Simulation summary

DFT-HSE06 gives Ge4SeS3 (space group Pm) a computed band gap of 1.08 eV.
DFT-r2SCAN predicts that BaMgO2 (space group Cmcm) has a mean Bader basin volume (Ba) of 23.1 Å³, a mean Bader basin volume (Mg) of 5.1 Å³ and a mean Bader basin volume (O) of 17.3 Å³.
r2SCAN+rVV10 predicts that Sb4Y5 (space group P6_3/mcm) has a mean Bader basin volume (Y) of 17.9 Å³ and a mean Bader basin volume (Sb) of 37.7 Å³.
r2SCAN+rVV10 predicts that Mg3GeTe4 (space group I-42m) has a mean Bader basin volume (Mg) of 7.7 Å³, a mean Bader basin volume (Ge) of 26.0 Å³ and a mean Bader basin volume (Te) of 56.5 Å³.